Computed values

Task: estimate the r²SCAN result for the Zn2In3 (100) surface in No. 127 (10.8 Å thin film).
Answer: electron work function 4.2 eV

Q: What does HSE give for the MnFeAl2 (100) surface in No. 119 (3.6 Å thin film) (remark: doubtful)?
A: The electron work function is 3.8 eV.

Task: estimate the BEEF-vdW result for the CaAs (10-10) surface in No. 189 (4.5 Å thin film).
Answer: electron work function 3.1 eV

Q: What does GGA-PBEsol give for a two-dimensional structure of ordered Hf0.5Ti0.5SeTe in No. 8 (thickness of 3 layers) (remark: doubtful)?
A: The electron work function is 5.1 eV.

Q: What does v2-sregTM give for the Zr3Sn (111) surface in No. 221 (7.6 Å thin film)?
A: The electron work function is 4.1 eV.

Q: What does optB88-vdW give for the PdCu2Sn2 (11-20) surface in No. 187 (6.6 Å thin film)?
A: The electron work function is 4.6 eV.

Task: estimate the LDA result for the MgNi3 (10-10) surface in No. 194 (8.9 Å thin film).
Answer: electron work function 4.1 eV

Task: estimate the r²SCAN result for the Ni2AuCu (110) surface in No. 99 (5.7 Å thin film).
Answer: electron work function 4.9 eV

Q: What does HSE give for the AuSn2Sb (10-10) surface in No. 166 (7.3 Å thin film)?
A: The electron work function is 4.3 eV.

Task: estimate the LDA result for a (110) slab of Y5RuCu4 (thickness: approx. 7 Å).
Answer: electron work function 3.0 eV

Task: estimate the r²SCAN result for the Ba2ZnSn (110) surface in No. 225 (5.8 Å thin film) (remark: doubtful).
Answer: electron work function 2.5 eV

Q: What does HSE give for a (001) slab of NiAu2 (approximately 13 Å thick, with Cu on the outermost Au sites) (remark: doubtful)?
A: The electron work function is 4.2 eV.